DFT results

RPBE gives a homoepitaxial Fe adatom on Fe(100) a shortest distance to an Fe atom at the most stable adsorption site of 2.39 angstrom, a Δz from the clean surface's topmost atom, at the most stable binding site of 1.37 angstrom, a net Bader charge at the lowest-energy adsorption site of -0.11 e and an unsigned Hirshfeld spin moment of the adatom in its ground-state adsorption site of 3.00 μ_B.

PBEsol ΔSCF on r2SCAN+rVV10 geometries gives an N atom (bonded to 2 C and Hf; one of 2 alike) of intact adsorbed HfCp(NMe2)3 on amorphous InGaZnO4 with 6.9 OH per nm² (coverage 0.86 per nm²) (remark: not checked against measurements; one small patch, and a learned potential made the glass; the surface is metastable, as it has a lower form) a N 1s BE shift with respect to N attached to 2 C and one Hf in the free CpHf(NMe2)3 molecule of -0.18 eV.

r2SCAN gives interstitial O in non-crystalline In-Zn oxide of metal ratio In:Zn = 1:1 (at a site where it rests at charge 0 as a peroxide ion, with O bonded to Zn at 2.08 Å, In at 2.18 Å, and O bonded to Zn at 1.96 Å, In at 2.19 Å, Zn at 2.36 Å) (remark: a learned potential made the glass; not checked against measurements, and a related check on crystals missed; a single hole may be bound too weakly; one site in one model) a charge-state transition level (0/-1) under the CBM of 0.60 eV, a charge-state transition level (-1/-2) under the CBM of 0.54 eV, an acceptor ionization energy (0/-1) of 0.40 eV and a charge-state transition level (-1/-2) referenced to the VBM of 0.46 eV.

r2SCAN ΔSCF on r2SCAN+rVV10 geometries gives a C atom (in C9H21HfO3; bonded to H, O and 2 C; one of 3 alike) of the adsorbed product of the step O-H* + Hf(OiPr)4 → O-Hf(OiPr)3* + iPrOH on hydroxylated (-111) face of monoclinic-phase HfO2 bearing 2.3 terminal and 2.3 bridging OH groups per square nanometer (coverage 0.76 per nm²) (remark: not checked against measurements; the product may have lower forms) a core-level C 1s binding-energy shift (relative to C bonded to H, O and 2 C in gaseous Hf(OiPr)4) of 0.07 eV, an initial-state part of the C 1s shift (relative to C bonded to H, O and 2 C in gaseous Hf(OiPr)4) of 0.87 eV and a final-state (screening) part of the C 1s shift (relative to C bonded to H, O and 2 C in gaseous Hf(OiPr)4) of -0.80 eV.

a collision-limit estimate on r2SCAN-D4//PBE0-D3(BJ) predicts that the gas-phase reaction CdEt → Cd + Et (remark: not checked against measurements; at the collision or kT/h limit) has a log₁₀ of the upper-bound high-pressure-limit rate coefficient in s⁻¹ at 300 °C of 13.1.

transition-state theory on HSE06-D3(BJ)//r2SCAN+rVV10 gives the etch step (*O)2ZrF2 + H2O(g) → (*O)ZrF2(OH)···*OH (H2O adding across the Zr-O back bond; once the site has reacted with 1 HF; Zr in place of the reacting Si atom; the site also has a dative bond to *OH) on hydroxylated α-cristobalite SiO2(101) (4.9 OH/nm², single silanols) (1.63 nm² cell) (remark: r2SCAN+rVV10 missed its lab check on barriers) a log₁₀[r(1 Torr, 250 °C)/s⁻¹] for reaction from the gas phase (r per free site) of 3.3, a log₁₀[r(1 Torr, 600 °C)/s⁻¹] for reaction from the gas phase (r per free site) of 3.0, a log10 of the forward rate constant (s⁻¹) at 25 °C, starting from the adsorbed reactant of 1.2, a log10 of the forward rate constant (s⁻¹) at 250 °C, starting from the adsorbed reactant of 6.1 and a log10 of the forward rate constant (s⁻¹) at 600 °C, starting from the adsorbed reactant of 8.7.

transition-state theory on PBEsol with r2SCAN+rVV10's prefactor predicts that Rh adatom at a close-packed Ir(100) step (remark: the same calculation in r2SCAN+rVV10 missed its lab check on barriers; the prefactor is assumed, and may be tenfold off) has an exchange-mediated step-descent rate per path, 25 °C of 2.7e-15 s⁻¹, an exchange-mediated step-descent rate per path, 100 °C of 7.3e-10 s⁻¹, an exchange-mediated step-descent rate per path, 250 °C of 0.0011 s⁻¹ and an exchange-mediated step-descent rate per path, 400 °C of 3.1 s⁻¹.

r2SCAN predicts that an In atom (bonded to 6 O; 3.32 Å from the defect) at an O vacancy (charge +2; the missing O was bonded to 3 In and 1 Ga; nearest metals Ga at 2.1 Å, In at 2.5 Å, In at 2.5 Å, In at 2.6 Å and Zn at 2.8 Å) in amorphous oxide with a metal composition of In:Ga:Zn = 4:1:1 (remark: such values missed their lab check, which had only other elements; a learned potential made the glass) has a C_Q (e²qQ/h) of ¹¹⁵In of -240 MHz and a quadrupolar asymmetry of 0.57.

r2SCAN+rVV10 gives single Bi adatom on a free-standing pristine GaSe monolayer (where it lands) an atoms-in-molecules (AIM) charge on Bi of 0.06 e, a m_Hirshfeld(Bi) of 2.68 μ_B, a total magnetization of 3 μ_B and a r_min(Bi–Se) of 3.77 angstrom.

RPBE//rev-vdW-DF2 predicts that the reaction Cu(acac)2* → Cu(acac)* + acac* on Al-terminated θ-CuAl2(001) precovered with 5.5 CH3 per nm² (1.83 nm² cell, acac: acetylacetonate) (remark: the saddle has no imaginary mode on a rigid slab; the surface itself rearranges; the layer rearranges into a higher form than its reference, and a lower one may exist; the clean surface's value is doubtful; it binds differently on the clean surface) has a difference in gas-referenced transition-state energy between the covered and clean surfaces (covered − clean) of 2.65 eV.

B2GP-PLYP-D3(BJ)//ωB97X-D3(BJ) predicts that the gas-phase dissociative electron attachment e⁻ + GaMe2(iBu) → GaMe2⁻ + iBu (remark: not checked against measurements) has a 0 K thermochemical limit for the reaction of 2.15 eV.

r2SCAN + Boltzmann transport with a constant mean free path gives KRh2As2 [I4/mmm, #139] (r2SCAN structure) (remark: this method missed its lab check; so anisotropic that a polycrystal's value can lie far from the mean) an ordinary Hall coefficient R_0 at 295 K in a weak field parallel to a (negative for electron-like carriers) of -7.32 ×10⁻¹⁰ m³/C, a weak-field ordinary Hall constant at 295 K for a c-axis field (positive if hole-like) of -8.15 ×10⁻¹⁰ m³/C and a directional mean of the ordinary Hall coefficient for ω_cτ ≪ 1 at 295 K (R_H < 0 for electrons) of -7.60 ×10⁻¹⁰ m³/C.

binary-encounter-Bethe (BEB) theory on Hartree-Fock orbitals with an ωB97M-V threshold predicts that gaseous Sb2 (name: diantimony) (remark: not checked against measurements) has a ⟨σ_ion v⟩ for Maxwellian electrons at kT_e = 2 eV of 1.6e-15 m³/s, a ⟨σ_ion v⟩ for Maxwellian electrons at kT_e = 3 eV of 8.6e-15 m³/s, a ⟨σ_ion v⟩ for Maxwellian electrons at kT_e = 5 eV of 3.7e-14 m³/s and a ⟨σ_ion v⟩ for Maxwellian electrons at kT_e = 10 eV of 1.3e-13 m³/s.

rev-vdW-DF2 predicts that the reaction WO(Cp)* → WO* + (Cp)* on W(110) has a breaking W-C bond distance at the TS of 2.71 angstrom, an imaginary frequency of the transition state (magnitude, rigid slab) of 26 1/cm, a net Bader charge of the adsorbate at the transition state of -1.96 e and a zero-point energy correction to the forward activation energy of -0.14 eV.

rev-vdW-DF2 gives the band of the O-H stretch of hydrogen-bonded OH bonded to two Al (the 3rd highest in wavenumber of 4 such; one mode per cell) at the reacting site before the step O-H* + O-MoF5* → (O)2MoF4* + HF (earlier: MoF6 binds at O-H and loses F as HF) on hydroxylated α-Al2O3(0001), with 15.3 bridging OH per nm² (1.4 nm² cell) (remark: such values missed their lab check in r2SCAN+rVV10) a harm. freq. of 3506 1/cm.

transition-state theory on r2SCAN+rVV10 with PBEsol's prefactor predicts that a single Rh adatom at a B step (with a triangular microfacet), with Ni in every second site of its edge, of Rh(111) (remark: this method missed its lab check on barriers; functionals disagree on its spin; the slab's magnetism may be an artefact; the added element's arrangement is assumed) has a step-edge diffusion hop rate per path along the lower side of the step at 25 °C of 460 s⁻¹, a step-edge diffusion hop rate per path along the lower side of the step at 100 °C of 37000 s⁻¹, a step-edge diffusion hop rate per path along the lower side of the step at 250 °C of 5.6e+06 s⁻¹ and a step-edge diffusion hop rate per path along the lower side of the step at 400 °C of 9e+07 s⁻¹.

r2SCAN with semicore states gives an O atom (bonded to 1 Ga and 3 Zn at 1.92 to 2.05 Å) in amorphous Ga-Zn oxide (Ga:Zn = 1:1) (defect-free, quenched sample 1) (remark: such values missed their lab check; a learned potential made the glass) a C_Q (e²qQ/h) of ¹⁷O of 1.94 MHz.

PW6B95-D3(BJ)//ωB97X-D3(BJ) gives the gas-phase reaction MoO2Br2 + Si(CH3)(OSiH3)3 → MoO(OSi(OSiH3)3)(CH3)Br2 (second reactant: a molecular model of a methyl; surface modeled: a low-k organosilicate) (remark: not checked against measurements) an enthalpy of reaction at 298 K of -42.3 kJ/mol.

PBEsol predicts that wurtzite AlN with Zr on 6.25% of the cation sites and compensating vacancies on 2.08% of the cation sites (stress-free, one quasi-random Al44Zr3N48 cell) (remark: the same calculation in r2SCAN+rVV10 missed its lab check) has a high-frequency dielectric constant perpendicular to the c axis of 4.83 and an ε_∞,∥ of 5.10.

RPBE//rev-vdW-DF2 predicts that CH3I_ads → CH3_ads + I_ads on aluminum-terminated Al3Ta(110) has an intrinsic activation energy of the surface step, from the adsorbed reactant of 0.66 eV and an apparent activation barrier, referenced to the gas-phase reactant of 0.62 eV.

PBEsol gives layered hexagonal phase of GaN with germanium on 18.8% of the cation sites and a compensating cation-vacancy concentration of 6.25% of those sites, constrained to stay flat (stress-free, one quasi-random Ga36Ge9N48 cell) (remark: not checked against measurements) a relative energy with respect to the wurtzite phase of 376.0 meV per formula unit.

HSE06-D3(BJ)//r2SCAN+rVV10 gives the reaction [C4H12NSi]H* + Hf(NMe2)4 → [C4H12NSi]Hf(NMe2)3* + HNMe2 (Hf(NMe2)4 = tetrakis(dimethylamido)hafnium) at a full inhibitor layer of bis(dimethylamino)dimethylsilane (bound by SiMe2(NMe2)2 + 2 H* → SiC4H13N* + C2H7N; 2.0 per nm²) on model native oxide of W: a-WO3, 4.1 OH nm⁻² (1.46 nm² cell) (remark: not checked against measurements; a structure isn't fully relaxed; from a constrained structure, not a true saddle; one patch of a glass that a learned potential made; other bonds change too; the reference layer relaxed to a lower form) a ΔE‡ relative to the separated reactants of 0.69 eV.

transition-state theory on r2SCAN+rVV10 (no better than guessing on published processes) gives the initial uptake of tricarbonyl(trimethylenemethane)ruthenium with no inhibitor on bare Ru(0001) versus amorphous InGaZnO4 with 6.9 OH per nm² (precursor at 10 Pa) (remark: this method missed its lab check on sticking probabilities; first steps on ideal surfaces, not a film's selectivity; one patch of a glass that a learned potential made; the slab has a lower form; this approach missed its lab check on selectivity; uptake on InGaZnO4 may be too low; uptake on Ru(0001) may be too high) a log10[uptake rate on Ru(0001) / uptake rate on InGaZnO4] at 150 °C of 9.9.

r2SCAN with HSE06 band edges predicts that Si-site Ta in 3C-SiC [F-43m, #216] (with the pure elements as reservoirs) (remark: not checked against measurements) has a defect formation energy with E_F halfway between the VBM and CBM of 1.88 eV and a lowest-formation-energy charge state at midgap of 1 e.